DFT (r2SCAN) run on cubic Ta2Ca2O6F(110) surface (Fd-3m), terminated by half a layer of O over half a layer of CaTa, half a layer of O and CaTaO2F finished: work function = 2.59 eV
r2SCAN+rVV10 with HSE06 band edges run on NaSmSe2 (R-3m), Zr on Sm's site, in the growth that favours it most (remark: further charges may be stable) finished: formation energy at the VBM for charge state +1 = -1.66 eV, formation energy at the VBM for charge state 0 = 0.38 eV, formation energy at the VBM for charge state -1 = 3.04 eV
hybrid DFT (HSE06) run on orthorhombic AgAsF7(001) surface (Pnma), terminated by 2 F (out of AsF2) over F, As (out of AsF2) and F, from the bulk band edges finished: ionization energy = 11.12 eV
r2SCAN with HSE06 band edges run on orthorhombic Mg2GeS4 (Pnma), interstitial hydrogen, optimal growth conditions for forming the defect finished: formation energy at the VBM for charge state +1 = -0.25 eV, formation energy at the VBM for charge state 0 = 2.28 eV, formation energy at the VBM for charge state -1 = 4.33 eV, formation energy at the VBM for charge state -2 = 8.10 eV, formation energy at the VBM for charge state -3 = 11.36 eV
hybrid DFT (HSE06) run on monoclinic GaInAg2Te2Se2(11-1) surface (C2), terminated by Ag over Se, from the bulk band edges finished: ionization energy = 5.71 eV
DFT (r2SCAN) run on tetragonal EuC2(110) surface (I4/mmm), terminated by EuC2 over EuC2 finished: tensile surface stress τ averaged over in-plane directions = 0.6 N/m
DFT (r2SCAN) run on trigonal Pd2SrBaP2(10-12) surface (P-3m1), terminated by P over Pd finished: surface formation energy = 0.78 J/m^2
r2SCAN with HSE06 band edges run on monoclinic Au2MgF8 (P21/c), lithium at the magnesium position (remark: further charges may be stable) finished: transition level ε(0/-1) measured from the VBM = 1.69 eV, transition level ε(0/-1) measured down from the CBM = 2.49 eV